{"compound": "Pt2Mo-type Ni2Mo (013)", "system": "NSP calculation", "method": "r2SCAN", "work function [eV]": 4.80}
{"compound": "Ag2SiTe2Se", "space_group": "Cmc21", "method": "HSE06 with spin-orbit coupling where it matters, at 300 K", "density-of-states mass of the holes in HSE06 [mₑ]": 0.93}
{"compound": "tetragonal BiEuO2Br2", "space_group": "P4mm", "method": "r2SCAN+rVV10", "barrier to sliding [meV/Å²]": 10.68, "barrier to sliding, at the harder gap if there are two [meV/Å²]": 10.68}
{"compound": "tetragonal calcium mercury nitride (Ca2HgN2)", "space_group": "I4/mmm", "system": "ion: Cu, by: interstitial, directions: 1", "method": "a learned potential (on structures that it relaxed and DFT didn't)", "migration barrier for interstitial Cu along the easiest path, by a learned potential [eV]": 0.95}
{"compound": "orthorhombic radium lanthanum gold sulfide (RaLaAuS3)", "space_group": "Cmcm", "method": "G0W0 with spin-orbit coupling", "computed band gap [eV]": 2.71}
{"compound": "rhombohedral potassium cadmium arsenide (K4CdAs2)", "space_group": "R-3m", "method": "HSE06", "computed band gap [eV]": 1.20}
{"compound": "SbTe3", "space_group": "P4/mmm", "method": "r2SCAN+rVV10, with faces that a learned potential relaxed and DFT didn't", "formation energy of a 5 nm particle, from slabs that a learned potential relaxed and DFT didn't [eV per atom]": 0.118}
{"compound": "trigonal NiCu2 intermetallic", "space_group": "P-3m1", "system": "(0001) slab, NSP calculation", "method": "PBEsol", "work function [eV]": 5.06}
{"compound": "Ge3Se4", "space_group": "P212121", "method": "r2SCAN+rVV10", "density [g/cm³]": 4.72, "energy above competing phases [meV/atom]": 78, "cohesive energy [eV/atom]": 3.47}
{"compound": "tetragonal palladium antimonide (Pd15Sb)", "space_group": "P4/mmm", "method": "r2SCAN", "shear modulus [GPa]": 42, "Young's modulus [GPa]": 117}
{"compound": "monoclinic AuN5O14 (011)", "space_group": "P21/c", "method": "r2SCAN+rVV10", "surface energy [J/m²]": 0.26}
{"compound": "cubic CrCu63 intermetallic", "space_group": "Fm-3m", "method": "revTPSS", "density [g/cm³]": 9.31, "states at Fermi level [per eV per atom]": 0.27}
{"compound": "orthorhombic titanium tin oxide (Ti7Sn3O20)", "space_group": "Cmmm", "system": "Tc_Sn defect", "method": "the study of a defect in HSE06 (with r2SCAN's lattice and size correction)", "defect's donor level by HSE06, below the conduction-band bottom [eV]": 1.83, "defect's acceptor level by HSE06, above the valence-band top [eV]": 2.98, "defect's deepest level by HSE06, from the nearer band edge [eV]": 1.49}
{"compound": "monoclinic niobium platinum telluride (Nb2PtTe6)", "space_group": "C2/m", "method": "r2SCAN+rVV10", "bulk modulus [GPa]": 33}
{"compound": "baddeleyite-type HfO2", "method": "HSE06 with spin-orbit coupling where it matters, at 300 K", "density-of-states mass of the holes in HSE06 [mₑ]": 3.51}
{"compound": "cubic MgPb2TeO6", "method": "r2SCAN", "magnetic moment [μB per atom]": 0.00}
{"compound": "ZrFeCo", "space_group": "Imma", "system": "(031) surface", "method": "r2SCAN", "surface energy [J/m²]": 2.41}
{"compound": "Na7Al2Sb5", "space_group": "P21/m", "system": "(110) surface", "method": "r2SCAN+rVV10", "surface energy [J/m²]": 0.53}
{"compound": "monoclinic Nb2Se2S (10-1)", "space_group": "P21/m", "method": "r2SCAN+rVV10", "surface energy [J/m²]": 0.38}
{"compound": "rhombohedral Ag2Te2Se (11-2)", "space_group": "R-3m", "method": "r2SCAN+rVV10", "work function [eV]": 4.75}
{"compound": "tetragonal MgBa2Ge2O7", "space_group": "P-421m", "method": "r2SCAN+rVV10", "volume [Å³ per atom]": 16.1}
{"compound": "rhombohedral magnesium iron palladium oxide (MgFe2PdO6)", "space_group": "R3", "method": "r2SCAN+U", "volume [Å³ per atom]": 10.3}
{"compound": "orthorhombic Ag2SrGeS4", "space_group": "I222", "method": "HSE06", "volume [Å³ per atom]": 22.9}
{"compound": "α-Mn3O4", "method": "r2SCAN+U", "free energy of adsorbed OH [eV]": 1.30, "overpotential of oxygen evolution [V]": 0.68, "free energy of the step from OH to O [eV]": 1.91, "distance from 1.6 eV of the free energy of the step from OH to O [eV]": 0.31}